With r²SCAN, we obtain for Hf2ZrNi2AuZn3 in Amm2 an average interband dielectric loss factor ε″ over the 800–2500 nm band of 29. Calculations on Sc3Ir5Si2 in P4/mbm with r²SCAN yield an average interband dielectric loss factor ε″ over the 800–2500 nm band of 16. Calculations on LaSbTe in #139 with r²SCAN+rVV10 yield an average interband dielectric loss factor ε″ over the 800–2500 nm band of 7.7. With r²SCAN, we obtain for ScHf2Ag in #51 an average interband dielectric loss factor ε″ over the 800–2500 nm band of 39. With r²SCAN, we obtain for RhUS3 in Pnma an average interband dielectric loss factor ε″ over the 800–2500 nm band of 15. Calculations on HfZr3CN3 in #221 with r²SCAN yield an average interband dielectric loss factor ε″ over the 800–2500 nm band of 14. With r²SCAN, we obtain for PdPt12Cu3 in P4/mmm an average interband dielectric loss factor ε″ over the 800–2500 nm band of 66. Calculations on Ti2Zn3Ga3 in Pmmm with r²SCAN yield an average interband dielectric loss factor ε″ over the 800–2500 nm band of 14. Calculations on Sc6C2O2N in #12 with r²SCAN yield an average interband dielectric loss factor ε″ over the 800–2500 nm band of 8.5. With r²SCAN, we obtain for PdAg4Sn in #12 an average interband dielectric loss factor ε″ over the 800–2500 nm band of 36. Calculations on LaMg2Sn in #123 with r²SCAN yield an average interband dielectric loss factor ε″ over the 800–2500 nm band of 23. Calculations on Ni3Au2Al2 in #166 with r²SCAN yield an average interband dielectric loss factor ε″ over the 800–2500 nm band of 28. Calculations on Sc6GaAs2S3 in #12 with r²SCAN yield an average interband dielectric loss factor ε″ over the 800–2500 nm band of 16. Calculations on Ca2Rh5SiB2 in #127 with r²SCAN yield an average interband dielectric loss factor ε″ over the 800–2500 nm band of 26. Calculations on Pd8InGa2 in #12 with r²SCAN yield an average interband dielectric loss factor ε″ over the 800–2500 nm band of 33. With r²SCAN, we obtain for MoPt14Zn in #123 an average interband dielectric loss factor ε″ over the 800–2500 nm band of 89. With r²SCAN, we obtain for HfNbIr2 in #123 an average interband dielectric loss factor ε″ over the 800–2500 nm band of 22. With r²SCAN, we obtain for NbMnCoIr in #47 an average interband dielectric loss factor ε″ over the 800–2500 nm band of 24. With r²SCAN, we obtain for Pd15In4Bi in #123 an average interband dielectric loss factor ε″ over the 800–2500 nm band of 38. With r²SCAN, we obtain for HfRh6SiP3 in #174 an average interband dielectric loss factor ε″ over the 800–2500 nm band of 29. Calculations on CaCo2AsP in #107 with r²SCAN yield an average interband dielectric loss factor ε″ over the 800–2500 nm band of 20. Calculations on YPdCu4 in P-6m2 with r²SCAN yield an average interband dielectric loss factor ε″ over the 800–2500 nm band of 39. Calculations on Ni3CuSi6 in #166 with r²SCAN yield an average interband dielectric loss factor ε″ over the 800–2500 nm band of 17. With r²SCAN, we obtain for PdVS2 in #160 an average interband dielectric loss factor ε″ over the 800–2500 nm band of 13. With r²SCAN, we obtain for La4W3N10 in #139 an average interband dielectric loss factor ε″ over the 800–2500 nm band of 10. With r²SCAN, we obtain for Ba3Zn3Ge2 in Cmcm an average interband dielectric loss factor ε″ over the 800–2500 nm band of 19. With r²SCAN, we obtain for ScPd2Au8 in #12 an average interband dielectric loss factor ε″ over the 800–2500 nm band of 41. With r²SCAN, we obtain for YCoRuP2 in #119 an average interband dielectric loss factor ε″ over the 800–2500 nm band of 29. With r²SCAN, we obtain for Sr4Ag2Zn in #166 an average interband dielectric loss factor ε″ over the 800–2500 nm band of 35. With r²SCAN, we obtain for Hf2TiRu in P4/mmm an average interband dielectric loss factor ε″ over the 800–2500 nm band of 32. With r²SCAN+rVV10, we obtain for La2SbS in #164 an average interband dielectric loss factor ε″ over the 800–2500 nm band of 12. With r²SCAN, we obtain for Ru2Ir3Zn in P4/mmm an average interband dielectric loss factor ε″ over the 800–2500 nm band of 81.